Calculated properties

## beta-silicon nitride, manganese at the silicon position (Mn_Si), charge -2, spin 5/2, about Cs symmetry, nucleus: N with 2 Si at 1.65 Å and 1 Mn at 1.98 Å, 1.98 Å from the atom with the most spin
DD-PBE0 on HSE06 geometries results
isotropic hyperfine parameter A_iso of ¹⁴N: 0.96 MHz
¹⁴N anisotropic hyperfine constant b (A∥ = a + 2b): 0.35 MHz
C_Q(¹⁴N): 1.47 MHz
net unpaired spin inside the atomic Voronoi polyhedron: 0.080 electrons